Calculations on Pd at the Pt position (Pd_Pt) (site 1 of 2) in D024 TiPt3 (1 in 24) with r²SCAN+D3(BJ) (remark: doubtful: it includes the strain energy of another functional's geometry) yield a substitution energy E_sub of 0.19 eV.